First-principles data

V_O near the interface of SiO2 on Si0.75Ge0.25(001), Si0.75Ge0.25 lattice-matched in plane to Si, 2.0 Å into the amorphous SiO2 from interface 1, total charge 0, reaction: Si-Si + H2O → Si-OH + H-Si; HISS + transition-state theory with a kT/h prefactor (remark: one path at one site in one model; not checked against measurements); common logarithm of the forward rate coefficient in s⁻¹, with zero-point correction, at 125 °C 0.9; common logarithm of the forward rate coefficient in s⁻¹, with zero-point correction, at 400 °C 6.0; log10(k_rev/s⁻¹) with zero-point energy correction at 125 °C -17.9; log10(k_rev/s⁻¹) with zero-point energy correction at 400 °C -5.1
C DB backed by three Si atoms near the interface of SiO2 with the polar faces of 4H-SiC, interface model 3, 0.7 Å into the 4H-SiC from interface 2, the C face, (000-1), of 4H-SiC against SiO2, total charge 0, reaction: C• + H2 → C-H + H; r2SCAN+rVV10 + transition-state theory with a kT/h prefactor (remark: one path at one site in one model; the same calculation in HSE06 missed its lab check); common logarithm of the forward rate coefficient in s⁻¹, with zero-point correction, at 125 °C 10.6; common logarithm of the forward rate coefficient in s⁻¹, with zero-point correction, at 400 °C 11.8
near-interface Si dangling bond with two O and one Si back-bonds at SiO2 on Si(110), 1.4 Å into the amorphous SiO2 from interface 1, total charge 0, reaction: Si• + NH3 → Si-NH2 + H; r2SCAN + transition-state theory with a kT/h prefactor (remark: one path at one site in one model; the released atom ends up bonded, not free; an end point may not be fully relaxed; more than one step, with one saddle converged; not checked against measurements); common logarithm of the forward rate coefficient in s⁻¹, with zero-point correction, at 125 °C 10.8; common logarithm of the forward rate coefficient in s⁻¹, with zero-point correction, at 400 °C 11.9
N dangling bond with three Ga back bonds close to the interface of SiO2 on (1-100) GaN, 0.7 Å into the GaN from interface 2, total charge 0, reaction: N• + H2 → N-H + H; LC-ωPBE + transition-state theory with a kT/h prefactor (remark: one path at one site in one model; not checked against measurements); common logarithm of the forward rate coefficient in s⁻¹, with zero-point correction, at 125 °C 9.4; common logarithm of the forward rate coefficient in s⁻¹, with zero-point correction, at 400 °C 11.1; log10(k_rev/s⁻¹) with zero-point energy correction at 125 °C 3.0; log10(k_rev/s⁻¹) with zero-point energy correction at 400 °C 7.3
ordinary Ge–Ge bond in the vicinity of the Ge(001)/GeO2 interface, 1.1 Å into the Ge from interface 1, total charge +1, reaction: Ge-H-Ge → Ge-Ge + H on a nearby anion; r2SCAN + transition-state theory with a kT/h prefactor (remark: one path at one site in one model; more than one step, with one saddle converged; not checked against measurements); common logarithm of the forward rate coefficient in s⁻¹, with zero-point correction, at 125 °C 0.5; common logarithm of the forward rate coefficient in s⁻¹, with zero-point correction, at 400 °C 5.8
Si dangling orbital (•Si≡Ge2O) in the near-interface region of HfO2/SiO2 on (001)-oriented Si0.75Ge0.25 strained to the Si lattice, 0.4 Å into the Si0.75Ge0.25 from interface 4, the lower (001) face of Si0.75Ge0.25 against SiO2, total charge 0, reaction: Si-H + H2O → Si-OH + H2; HISS + transition-state theory with a kT/h prefactor (remark: one path at one site in one model; the molecule starts bonded to another atom; more than one step, with one saddle converged; not checked against measurements); common logarithm of the forward rate coefficient in s⁻¹, with zero-point correction, at 125 °C -18.4; common logarithm of the forward rate coefficient in s⁻¹, with zero-point correction, at 400 °C -5.4
Si(001)/Si2N2O system, Si dangling bond (backed by three Si, a centre of the Pb family) near the interface, 0.8 Å into the Si from interface 1, total charge 0, reaction: Si-H → bare Si + H in a nearby bond; RPBE + transition-state theory with a kT/h prefactor (remark: one path at one site in one model; more than one step, with one saddle converged; the same calculation in HSE06 missed its lab check); common logarithm of the forward rate coefficient in s⁻¹, with zero-point correction, at 125 °C -17.1; common logarithm of the forward rate coefficient in s⁻¹, with zero-point correction, at 400 °C -4.6; log10(k_rev/s⁻¹) with zero-point energy correction at 125 °C 4.2; log10(k_rev/s⁻¹) with zero-point energy correction at 400 °C 8.0
regular O atom near the interface between a-Al2O3 and the bixbyite-structure In2O3(001) beneath it, 3.1 Å into the amorphous Al2O3 from interface 2, total charge +1, reaction: O-H → H on another O, sought towards the channel's middle; HISS + transition-state theory with a kT/h prefactor (remark: one path at one site in one model; may include a change elsewhere in the stack; not checked against measurements); common logarithm of the forward rate coefficient in s⁻¹, with zero-point correction, at 125 °C 5.5; common logarithm of the forward rate coefficient in s⁻¹, with zero-point correction, at 400 °C 8.7
oxygen vacancy near the Al2O3/Al0.25Ga0.75N(0001) interface, 1.1 Å into the amorphous Al2O3 from interface 2, the N face, (000-1), of Al0.25Ga0.75N against Al2O3, total charge +1, reaction: H in the O vacancy → the vacancy + H on a nearby anion; HSE06 + transition-state theory with a kT/h prefactor (remark: one path at one site in one model; not checked against measurements); common logarithm of the forward rate coefficient in s⁻¹, with zero-point correction, at 125 °C -13.4; common logarithm of the forward rate coefficient in s⁻¹, with zero-point correction, at 400 °C -2.4
regular Al-Sn bond near the interface of amorphous Al2O3 on SnO(001), 0.7 Å into the SnO from interface 1, total charge 0, reaction: Al-Sn + H2 → Al-H + H-Sn; r2SCAN+rVV10 + transition-state theory with a kT/h prefactor (remark: one path at one site in one model; the reactants have a lower arrangement; not checked against measurements); common logarithm of the forward rate coefficient in s⁻¹, with zero-point correction, at 125 °C -20.7; common logarithm of the forward rate coefficient in s⁻¹, with zero-point correction, at 400 °C -6.8
a Si dangling bond (backed by three Si) near the interface of HfSiO4 on Si(001), 0.6 Å into the Si from interface 1, the upper (001) face of Si against HfSiO4, total charge 0, reaction: Si• + HF → Si-F + H; r2SCAN + transition-state theory with a kT/h prefactor (remark: one path at one site in one model; the released atom ends up bonded, not free; more than one step, with one saddle converged; not checked against measurements); common logarithm of the forward rate coefficient in s⁻¹, with zero-point correction, at 125 °C -0.5; common logarithm of the forward rate coefficient in s⁻¹, with zero-point correction, at 400 °C 5.2; log10(k_rev/s⁻¹) with zero-point energy correction at 125 °C 6.5; log10(k_rev/s⁻¹) with zero-point energy correction at 400 °C 9.3
oxygen vacancy near the a-Al2O3/a-In3GaZn2O8 interface, 2.1 Å into the amorphous Al2O3 from interface 2, total charge +2, reaction: H in the O vacancy + H on a nearby anion → the vacancy + H2; r2SCAN + transition-state theory with a kT/h prefactor (remark: one path at one site in one model; the reactants have a lower arrangement; not checked against measurements); common logarithm of the forward rate coefficient in s⁻¹, with zero-point correction, at 125 °C 5.1; common logarithm of the forward rate coefficient in s⁻¹, with zero-point correction, at 400 °C 8.5
a regular In-O bond near the interface of amorphous Al2O3 on amorphous InGaZnO4, 3.3 Å into the amorphous InGaZnO4 from interface 2, total charge 0, reaction: In-O + H2O → In-OH + H-O; r2SCAN + transition-state theory with a kT/h prefactor (remark: one path at one site in one model; may include a change elsewhere in the stack; not checked against measurements); common logarithm of the forward rate coefficient in s⁻¹, with zero-point correction, at 125 °C 7.2; common logarithm of the forward rate coefficient in s⁻¹, with zero-point correction, at 400 °C 9.8
N dangling bond with three Ga back bonds close to the interface of Al2SiO5 on (0001) GaN, 1.1 Å into the GaN from interface 2, the N face, (000-1), of GaN against Al2SiO5, total charge 0, reaction: among the atoms of N• + H2, a step that breaks N-H and forms N-H; r2SCAN+rVV10 + transition-state theory with a kT/h prefactor (remark: one path at one site in one model; a more direct path may be much lower; not checked against measurements); common logarithm of the forward rate coefficient in s⁻¹, with zero-point correction, at 125 °C 5.0; common logarithm of the forward rate coefficient in s⁻¹, with zero-point correction, at 400 °C 8.5; log10(k_rev/s⁻¹) with zero-point energy correction at 125 °C 5.0; log10(k_rev/s⁻¹) with zero-point energy correction at 400 °C 8.5
an O vacancy near the interface of amorphous HfO2 on amorphous Al2O3, 5.5 Å into the amorphous HfO2 from interface 1, total charge +1, reaction: H in the O vacancy → the vacancy + H on a nearby anion; HISS + transition-state theory with a kT/h prefactor (remark: one path at one site in one model; not checked against measurements); common logarithm of the forward rate coefficient in s⁻¹, with zero-point correction, at 125 °C -28.5; common logarithm of the forward rate coefficient in s⁻¹, with zero-point correction, at 400 °C -11.4; log10(k_rev/s⁻¹) with zero-point energy correction at 125 °C 0.3; log10(k_rev/s⁻¹) with zero-point energy correction at 400 °C 5.7
oxygen vacancy near the a-Al2O3/a-SiO2 interface, 0.9 Å into the amorphous SiO2 from interface 1, total charge 0, reaction: Si-Si + H2 → Si-H + H-Si; RPBE + transition-state theory with a kT/h prefactor (remark: one path at one site in one model; not checked against measurements); common logarithm of the forward rate coefficient in s⁻¹, with zero-point correction, at 125 °C -21.6; common logarithm of the forward rate coefficient in s⁻¹, with zero-point correction, at 400 °C -7.3; log10(k_rev/s⁻¹) with zero-point energy correction at 125 °C -6.8; log10(k_rev/s⁻¹) with zero-point energy correction at 400 °C 1.5
an N dangling bond (backed by three Ga) near the interface of Al2O3 on GaN(0001), 1.1 Å into the GaN from interface 2, the N face, (000-1), of GaN against Al2O3, total charge 0, reaction: N-H → bare N + H on a nearby anion; RPBE + transition-state theory with a kT/h prefactor (remark: one path at one site in one model; no saddle lies above both ends; not checked against measurements); common logarithm of the forward rate coefficient in s⁻¹, with zero-point correction, at 125 °C -11.1; common logarithm of the forward rate coefficient in s⁻¹, with zero-point correction, at 400 °C -1.0
regular silicon-oxygen bond near the interface of amorphous ZrO2 on amorphous SiO2, 1.4 Å into the amorphous SiO2 from interface 1, total charge 0, reaction: Si-O + H2 → Si-H + H-O; r2SCAN+rVV10 + transition-state theory with a kT/h prefactor (remark: one path at one site in one model; not checked against measurements); common logarithm of the forward rate coefficient in s⁻¹, with zero-point correction, at 125 °C -38.3; common logarithm of the forward rate coefficient in s⁻¹, with zero-point correction, at 400 °C -17.1
Si dangling bond back-bonded to three Si atoms near the Al2O3/Si(001) interface, 0.5 Å into the Si from interface 2, the lower (001) face of Si against Al2O3, total charge 0, reaction: Si• + H2 → Si-H + H; LC-ωPBE + transition-state theory with a kT/h prefactor (remark: one path at one site in one model; the released atom ends up bonded, not free; the same calculation in HSE06 missed its lab check); common logarithm of the forward rate coefficient in s⁻¹, with zero-point correction, at 125 °C 2.6; common logarithm of the forward rate coefficient in s⁻¹, with zero-point correction, at 400 °C 7.1; log10(k_rev/s⁻¹) with zero-point energy correction at 125 °C 2.1; log10(k_rev/s⁻¹) with zero-point energy correction at 400 °C 6.7
an O vacancy near the interface of amorphous Al2O3 on amorphous InGa3Zn2O8, 0.7 Å into the amorphous Al2O3 from interface 1, total charge +2, reaction: H in the O vacancy + H on a nearby anion → the vacancy + H2; r2SCAN + transition-state theory with a kT/h prefactor (remark: one path at one site in one model; not checked against measurements); common logarithm of the forward rate coefficient in s⁻¹, with zero-point correction, at 125 °C 5.1; common logarithm of the forward rate coefficient in s⁻¹, with zero-point correction, at 400 °C 8.6; log10(k_rev/s⁻¹) with zero-point energy correction at 125 °C 7.6; log10(k_rev/s⁻¹) with zero-point energy correction at 400 °C 10.0
a Ge dangling bond (backed by two Ge and one Si) near the interface of SiO2 on relaxed Si0.25Ge0.75(001), 0.5 Å into the Si0.25Ge0.75 from interface 2, total charge 0, reaction: Ge• + H2 → Ge-H + H; HSE06 + transition-state theory with a kT/h prefactor (remark: one path at one site in one model; the released atom ends up bonded, not free; the reactants have a lower arrangement; this method missed its lab check); common logarithm of the forward rate coefficient in s⁻¹, with zero-point correction, at 125 °C 9.4; common logarithm of the forward rate coefficient in s⁻¹, with zero-point correction, at 400 °C 11.1
an O vacancy near the interface of HfO2/SiO2 on Si0.5Ge0.5(001) strained to Si, 0.3 Å into the Si0.5Ge0.5 from interface 1, the upper (001) face of Si0.5Ge0.5 against SiO2, total charge 0, reaction: Si-Si + H2 → Si-H + H-Si; HSE06 + transition-state theory with a kT/h prefactor (remark: one path at one site in one model; not checked against measurements); common logarithm of the forward rate coefficient in s⁻¹, with zero-point correction, at 125 °C -17.2; common logarithm of the forward rate coefficient in s⁻¹, with zero-point correction, at 400 °C -4.7; log10(k_rev/s⁻¹) with zero-point energy correction at 125 °C -6.0; log10(k_rev/s⁻¹) with zero-point energy correction at 400 °C 2.0
oxygen vacancy near the a-HfO2/a-InGaZn4O7 interface, 6.6 Å into the amorphous InGaZn4O7 from interface 2, total charge +1, reaction: H in the O vacancy → the vacancy + H on a nearby anion; HSE06 + transition-state theory with a kT/h prefactor (remark: one path at one site in one model; an end point may not be fully relaxed; the path dips below its start; not checked against measurements); common logarithm of the forward rate coefficient in s⁻¹, with zero-point correction, at 125 °C -2.2; common logarithm of the forward rate coefficient in s⁻¹, with zero-point correction, at 400 °C 4.2
an O vacancy near the interface of amorphous HfO2 on amorphous InGa3Zn2O8, 5.5 Å into the amorphous HfO2 from interface 2, total charge +2, reaction: H in the O vacancy + H on a nearby anion → the vacancy + H2; HISS + transition-state theory with a kT/h prefactor (remark: one path at one site in one model; not checked against measurements); common logarithm of the forward rate coefficient in s⁻¹, with zero-point correction, at 125 °C -10.2; common logarithm of the forward rate coefficient in s⁻¹, with zero-point correction, at 400 °C -0.6